compound	space group	case	theory	remark	result
baddeleyite-type HfO<sub>2</sub>	-	N<sub>O</sub>–Al<sub>Hf</sub> pair, charge +3, spin 1/2, on the O site with 3 Hf at a mean 2.08 Å, about C1 symmetry, nucleus: N with 2 O at 1.30 to 1.35 Å, 1 Al at 1.92 Å and 1 Hf at 2.84 Å, part of the defect and with the most spin	DFT-HSE06	-	site-projected net spin of p character (PAW sphere) 0.403 electrons
amorphous In-Ga-Zn-O (In:Ga:Zn = 2:1:1)	-	In atom (bonded to 5 O at 2.03 to 2.22 Å), defect-free quenched configuration #3	r2SCAN with semicore states	such values missed their lab check, which had only other elements; a learned potential made the glass	¹¹⁵In quadrupolar coupling constant C_Q 249 MHz
an 8-layer stack of WSe2 in AbA BcB CaC AbA BcB CaC AbA BcB stacking	-	sites lettered from the bottom, anions in capitals	DFT (LDA)	not checked against measurements; the LDA lacks long-range dispersion	interlayer binding energy per interface 12.44 meV/Å²
Ru<sub>2</sub>LaP<sub>2</sub>	I4/mmm, #139	at the r2SCAN equilibrium geometry	HSE06 + Boltzmann transport with a constant mean free path	not checked against measurements	relative resistivity change in a transverse magnetic field (orbital effect, averaged over three axes, B times mean free path of 100 T nm) 0.34 %; relative resistivity change in a transverse magnetic field (orbital effect, averaged over three axes, B times mean free path of 1000 T nm) 15 %; longitudinal orbital magnetoresistance Δρ/ρ at Bℓ = 100 T nm, averaged over three axes 0.15 %; longitudinal orbital magnetoresistance Δρ/ρ at Bℓ = 1000 T nm, averaged over three axes 8.0 %
second transition state of Si-N bond breaking during aqueous etching of SiCN with HF (modeled by the Si(CH<sub>3</sub>)(NH<sub>2</sub>)<sub>2</sub>-NHSiH<sub>3</sub> cluster)	-	3 further explicit waters, etchant at 1 mol/L, associative path; at this point: 2 H transfers	ωB97M-V/SMD//B3LYP-D4	-	Wiberg bond order between the central Si and the leaving N 0.74; IAO partial charge of the central Si 1.66 e; intrinsic atomic orbital (IAO) charge of the departing nitrogen -1.18 e
Ti(NH<sub>2</sub>)F<sub>4</sub>* + H* → Ti(NH<sub>2</sub>)F<sub>3</sub>* + HF* on TiN(100) (N/Ti termination)	-	-	harmonic transition-state theory on r2SCAN+rVV10//rev-vdW-DF2	the same calculation in rev-vdW-DF2 missed its lab check on barriers; a reactant or product has no intact minimum	common logarithm of the rate constant of the forward reaction in s⁻¹ per site, at 200 °C and unit coverages -8.6; common logarithm of the rate constant of the forward reaction in s⁻¹ per site, at 300 °C and unit coverages -4.7; common logarithm of the rate constant of the forward reaction in s⁻¹ per site, at 400 °C and unit coverages -2.0
Ti substituting for Si at the (114)[1-10] symmetric tilt grain boundary in C11b WSi2	-	one solute atom per 0.82 nm²	DFT-r2SCAN	not checked against measurements	effect of solute on work of separation, per solute atom, Rice-Wang (positive = cohesion-enhancing, negative = embrittling), without solute rearrangement to other surface sites 0.10 eV; solute-induced change in work of separation, without solute migration to a more stable surface site 0.02 J/m²; surface segregation energy from a substitutional site in bulk WSi<sub>2</sub>, solute left at its as-cleaved site (negative if bound) -1.37 eV
zinc blende GaN with Lu on 16.7% of the cation sites	-	stress-free, one quasi-random Ga40Lu8N48 cell	r2SCAN+rVV10	-	effective coordination number around Ga 4.0; average bond distance of Ga to its bonded neighbors 1.958 Å; effective coordination number around Lu 4.0; average bond distance of Lu to its bonded neighbors 2.149 Å; effective coordination number around N 3.9; average bond distance of N to its bonded neighbors 1.977 Å